Calculated properties

We ran r2SCAN+rVV10 on the etch step (*Si)SiF3 → *SiF + SiF2(g) (SiF2 leaving; once the site has reacted with 2 F2) on fluorine-terminated silicon (110) with one Si-F bond per top-layer atom (1.25 nm² cell) and found that its Si-F distance at the transition state (a bond that the reaction forms) is 1.99 Å, its scissile Si–F bond length in the transition structure is 2.23 Å and its TS bond distance of the Si–Si bond cleaved in the reaction is 2.36 Å.
When the aluminum self-interstitial (Al_i) in aluminium nitride (charge +1, atom: N with 5 Al at 1.91 to 2.13 Å, 1.9 Å from the defect) is calculated with r2SCAN ΔSCF (remark: such values missed their lab check), the ΔBE(N 1s) vs. defect-free bulk is 1.30 eV, the initial-state contribution to the N 1s core-level shift relative to the perfect crystal is 1.59 eV and the final-state contribution to the N 1s core-level shift relative to the perfect crystal is -0.29 eV.
When tetragonal InRuSc2 [P4/mmm, no. 123] ((110) top surface, current in that plane and perpendicular to [1-10], single crystal with fully diffuse surfaces) is calculated with r2SCAN + a Boltzmann size-effect model (remark: not checked against measurements; its bulk resistivity comes from a calculation that missed its lab check), the resistivity of a 5 nm wide square wire at 295 K is 20.5 uOhm cm, the resistivity of a 10 nm wide square wire at 295 K is 14.6 uOhm cm and the resistivity of a 20 nm wide square wire at 295 K is 11.7 uOhm cm.
When O at the Σ3(111)[1-10] symmetric tilt CTB of fcc Al (interstitial, 2.89 solute atoms per nm²) is calculated with r2SCAN + Landauer transport (remark: this method missed its lab check on pure metals' clean boundaries; the solute hardly binds there; the solute's site lies off the boundary plane; may not be converged), the ΔγGB (specific resistance change from the clean GB) is 0.147 fΩ m², the specific resistance (resistance × area) is 0.282 fΩ m², the mean reflection coefficient for electrons is 28.3 % and the area-normalized Landauer conductance is 1.002 ×10¹⁵ S/m².
We ran r2SCAN+rVV10 on Si(nPr)(OMe)3 adsorbed on bare Co(0001) (coverage 0.68 per nm², intact) (remark: this method missed its lab check) and found that its adsorbate binding energy Eb (more negative = stronger binding) is -1.50 eV.
We ran ωB97X-D3(BJ) on the transition state of the gas-phase insertion Si(CH3)3(N(CH3)2) + SiCl2 → CH3N(CH3)Si(CH3)2SiCl2CH3 (singlet path) and found that its breaking Si–C bond length is 2.24 Å, its Mayer bond order (MBO) of the Si–C bond being broken is 0.47, its d(Si–Si) of the forming bond is 2.45 Å, its Mayer bond order for the newly forming silicon–silicon bond is 0.65, its interatomic distance R(Si-C) of the incipient bond is 2.12 Å and its Mayer bond order of the forming Si-C bond is 0.69.
When HCl-mediated Si–O bond scission in the SiO2 model cluster Si(OH)3-OSiH3 in water (3 further explicit waters, etchant at 1 mol/L, its parts already together, associative path) is calculated with B3LYP-D4/C-PCM (remark: this method missed its lab check), the Gibbs energy change at 25 °C on going from the structure at the foot of the ωB97M-V barrier to the one at its top is 99.1 kJ mol⁻¹.
When a surface Mo atom (bonded to O and 10 Mo, and to I of the adsorbate; 1.1 Å below the adsorbate-free surface's top heavy atom; one of 4 alike) beside intact adsorbed HfI4 on Mo(110) with half a monolayer of O adsorbed at three-fold hollows in a (2×1) pattern (coverage 0.89 per nm²) is calculated with RPBE ΔSCF on r2SCAN+rVV10 geometries (remark: its lab check passed, but had no case like this), the Mo 3d5/2 XPS peak position on a Fermi-referenced binding-energy scale calibrated with one measured line is 227.98 eV and the molybdenum 3d5/2 core-electron binding energy shift (ΔCEBE) from the same level in the substrate is 0.09 eV.
When hexagonal HgSnSr [P63mc, no. 186] (r2SCAN structure) is calculated with r2SCAN+SOC + Boltzmann transport with a constant mean free path (remark: the same calculation in r2SCAN missed its lab check; its Fermi surface is small, so slight doping could change this greatly), the Hall carrier density at 295 K from the absolute value of the average Hall coefficient is 0.0806 ×10²² cm⁻³ and the μH/λ at 295 K (mean free path λ in nm) is 4.77 cm²/Vs.
When gallium substituting for indium (Ga_In) in bixbyite indium sesquioxide (charge +1, spin 1/2, on the In site with 6 O at a mean 2.18 Å, about C1 symmetry, nucleus: In with 6 O at 2.11 to 2.26 Å, 4.81 Å from the atom with the most spin) is calculated with DD-PBE0 on HSE06 geometries, the ¹¹⁵In nuclear quadrupole coupling constant is -166 MHz and the net spin within the atom's Voronoi cell is 0.000 electrons.
We ran ωB97M-V//ωB97X-D3(BJ) on gaseous Hf(NH2)(NMe2)3 (name: amidotris(dimethylamido)hafnium) (remark: not checked against measurements) and found that its vertical IE is 7.64 eV and its adiabatic IE is 7.01 eV.
We ran RPBE on Th in the Σ5 (001) twist grain boundary of FCC Ir (one solute atom per 0.74 nm²) (remark: the same calculation in r2SCAN missed its lab check) and found that its ΔE_seg for the most stable segregation site, bulk Ir substitutional reference (negative = attractive) is -2.04 eV.
We ran a mean-field microkinetic model on optB88-vdW//rev-vdW-DF2 (worse than guessing on published processes) on thermal ALD of Ru on Ru(10-15) from Ru(acac)2(CO)2, then O2, then H2 (doses: 10 Pa for 2 s then 100 Pa for 10 s then 100 Pa for 10 s, with 5 s purges, acac: acetylacetonate) (remark: this model missed its lab check; every site acts as a step edge in the model; the precursor already loosens a ligand as it lands; the model has no sink for the precursor's carbon, so any that stays limits growth) and found that its minimum ALD-window substrate temperature (50–400 °C scanned) is 175 °C.
When B trapped at a vacancy of Ni in NiAl [Pm-3m] (B next to 8 Al and 6 Ni) is calculated with r2SCAN meta-GGA, the lowest of the three local vibrational mode energies of B (host atoms fixed) is 33 meV, the B vibrational energy ħω (middle of three modes, frozen host lattice) is 33 meV and the highest vibrational mode energy ħω of B (host atoms fixed) is 33 meV.
We ran optB88-vdW//rev-vdW-DF2 on SiCl2 on Ni/Si-terminated NiSi(111) with 3.5 preadsorbed Cl atoms/nm² (1.16 nm² cell) (remark: the same calculation in rev-vdW-DF2 missed its lab check on clean surfaces) and found that its adsorption energy ΔE_ads (exothermic negative) is -1.78 eV and its change in adsorbate binding energy from the clean surface (positive = weakened, negative = strengthened) is 0.62 eV.
We ran r2SCAN meta-GGA on an extra Mo atom in phosphosilicate glass with one P to eight Si (charge +3, Fermi level at mid-gap, mean over cells' lowest sites) (remark: not checked against measurements; the glass is a bond-switching model) and found that its solution energy relative to bulk Mo is 6.62 eV and its E_sol vs. isolated Mo atom is 1.00 eV.
When wurtzite GaN with La on 16.7% of the cation sites (stress-free, one quasi-random Ga40La8N48 cell, lowest unconstrained path found for polarization reversal in 48 formula units) is calculated with DFT-LDA (remark: not checked against measurements), the polarisation switching barrier is 68.1 meV per formula unit.
We ran r2SCAN meta-GGA on ML GeSe (structure type: SnS) (at +2% biaxial strain, in a form with the cell's two metals shifted opposite ways, on the polar form's lattice) (remark: not checked against measurements) and found that its energy relative to the polar phase is 221.02 meV per 4-atom cell.
When the reaction SiF3I* → SiF2I* + F* on Si/Ti-terminated C54-TiSi2(131) (axes a < b < c) is calculated with harmonic transition-state theory on RPBE//rev-vdW-DF2 (remark: DFT didn't follow the whole path), the lg(k_fwd/s⁻¹) at 200 °C is 7.7, the lg(k_fwd/s⁻¹) at 300 °C is 8.5, the lg(k_fwd/s⁻¹) at 400 °C is 9.0, the common logarithm of the rate constant of the back reaction in s⁻¹ per site, at 300 °C and unit coverages is -7.1 and the log10 of the reactive sticking probability at 300 °C is -8.1.
We ran r2SCAN on r2SCAN+rVV10 geometries on a C atom (in CH3Al; bonded to 3 H and Al) of the adsorbed product of the step O-H* + O-AlMe2* → (O)2AlMe* + CH4 (earlier: AlMe3 monomer binds at O-H and loses Me as CH4) on InGaZnO4 (amorphous, 6.9 surface OH per nm²) (coverage 0.86 per nm²) (remark: one small patch, and a learned potential made the glass; the surface is metastable, as it has a lower form; the product may have lower forms) and found that its Q_Bader of C (ground state) is -0.79 e, its C Bader charge (core-hole state, incl. hole charge) is -1.36 e and its extra electrons in the adsorbate's Bader volumes with the core hole relative to the ground state (overestimate of charge transfer) is 0.14.
When a top Mg atom (originally bonded to 5 Cl) carrying 2 C2H5 (the surface has 2 Cl fewer) on MgCl2(10-14) (1.56 nm² cell) is calculated with r2SCAN+rVV10, the atomic charge of Mg from Bader analysis is 1.68 e, the total ligand charge from Bader analysis is -1.61 e, the outward relaxation of the Mg atom is 0.13 Å, the shortest Mg–surface bond length is 2.48 Å and the number of remaining Mg–surface bonds is 2.
We ran LDA on r2SCAN+rVV10 geometries on a free-standing (110) film of 8 cation layers cut from polar orthorhombic (Pca21) HfO2 (polar axis c, at -1.5% biaxial strain, bare) (remark: not checked against measurements) and found that its surface energy γ (mean of both faces, relative to the equally strained crystal) is 2.0 J m-2, its energy with respect to strain-free monoclinic bulk (P21/c) is 590.2 meV per cation, its relative energy of the identically strained bulk counterpart (unstrained monoclinic P21/c bulk taken as zero) is 48.9 meV per cation and its absolute electrostatic potential energy difference between the vacuum regions on either side of the slab is 0.01 eV.
We ran HSE06-D3(BJ) on r2SCAN+rVV10 geometries on an antiparallel SnS2 bilayer at the midpoint of the sliding path from AbC AcB to AbC BaC (under a vertical pressure of 2 GPa, sites lettered from the bottom, anions in capitals) (remark: not checked against measurements; sensitive to the layer spacing, which this method didn't relax) and found that its energy (enthalpy) with respect to AbC AcB stacking is 42.92 meV per unit cell.
When an isolated 0.9 nm thick (110) slab of cubic wolfram [Im-3m, no. 229] (4 atomic layers, 300 K, current along [1-1-1]) is calculated with PBEsol + non-self-consistent spin-orbit coupling on rescaled r2SCAN geometries (remark: not checked against measurements), the ballistic conductance per unit width is 14.7 G₀/nm, the ballistic electrical conductance divided by cross-section area is 1.27 ×10¹⁵ S/m², the ballistic G/A as a fraction of the bulk value is 1.46 and the σ/σ_bulk (same constant τ) is 1.14.
When Ge-site Sb at a perfect (undissociated) screw dislocation in cubic germanium [Fd-3m, no. 227] (Burgers vector 1/2⟨110⟩, line along ⟨110⟩, core structure: glide set, reconstructed with a double period, one defect per 16.1 Å of line) is calculated with HSE06 on r2SCAN geometries (remark: not checked against measurements; an electronic state is unsure), the lowest-formation-energy charge state in the dislocation core, EF − EV = 48% of Eg is 1 e and the most stable charge state in the bulk with the Fermi level 48% of the way up the gap is 1 e.
When TaCl4⁺ formation via neutral loss of O2CH from TaCl4(O2CH)⁺ in the gas phase is calculated with ωB97M-V//ωB97X-D3(BJ) (remark: not checked against measurements), the 0 K dissociation energy is 1.22 eV.
We ran r2SCAN+rVV10 on benzotriazole adsorbed on hydroxylated monoclinic ZrO2(-111), with 4.5 bridging OH per nm² (coverage 0.75 per nm², intact) (remark: at best metastable, as a reacted form is lower in r2SCAN+rVV10; a bond of the surface opens) and found that its shortest N-Zr bond length between adsorbate and surface is 2.40 Å, its N-H(ads)···O hydrogen bond length (shortest, H···O) is 1.48 Å, its maximum change in N–H bond length upon adsorption is 0.088 Å, its largest adsorption-induced change in N-N bond length is -0.024 Å and its maximum change in C–N bond length upon adsorption is -0.011 Å.
We ran LAK on r2SCAN geometries on a Ga atom (neighbours O at 1.85, 1.86, 1.89 and 1.90 Å; nearest metal Zn at 2.79 Å; 2.99 Å from the defect) at interstitial H (charge 0; as H on metal; nearest metals Zn at 1.8 Å, Ga at 2.5 Å, Ga at 2.9 Å, Ga at 3.0 Å and Ga at 3.1 Å) in amorphous oxide with a metal composition of In:Ga:Zn = 1:2:1 (remark: a learned potential made the glass; this form is never the stable one in HSE06) and found that its s-channel spin population in the atom's projector augmented-wave sphere is -0.001 electrons, its atomic p spin population (PAW sphere) is -0.001 electrons and its local d spin magnetization in the PAW sphere is 0.000 electrons.
When a 5-layer stack of WS2 in AbA CaC AbA BcB CaC stacking (sites lettered from the bottom, anions in capitals) is calculated with HSE06 on r2SCAN+rVV10 geometries (remark: not checked against measurements), the VBM at Γ relative to the vacuum level above is -5.602 eV, the proportion of the valence-band-edge state localised in layer 1 from the bottom is 2 %, the proportion of the valence-band-edge state localised in layer 2 from the bottom is 13 %, the proportion of the valence-band-edge state localised in layer 3 from the bottom is 32 %, the proportion of the valence-band-edge state localised in layer 4 from the bottom is 39 % and the proportion of the valence-band-edge state localised in layer 5 from the bottom is 13 %.
When the gas-phase ion-pair formation e⁻ + MoCp2Cl2 → MoCpCl2⁺ + Cp⁻ + e⁻ is calculated with ωB97M-V//ωB97X-D3(BJ) (remark: not checked against measurements), the thermodynamic threshold energy at 0 K is 8.10 eV.
We ran scalar-relativistic r2SCAN on a two-atom system of uncharged O and Os in free space (lowest electronic state found, spin-unrestricted) and found that its ⟨S²⟩(R = 1.1 Å) is 0.00, its ⟨S²⟩(R = 1.2 Å) is 0.00, its ⟨S²⟩(R = 1.3 Å) is 0.00, its ⟨S²⟩(R = 1.4 Å) is 0.00 and its ⟨S²⟩(R = 1.5 Å) is 0.00.
When the gas-phase dissociation ZnEt(NHMe) → ZnEt + NHMe is calculated with ωB97M-V//ωB97X-D3(BJ) (remark: not checked against measurements), the BDE at 0 K is 3.18 eV.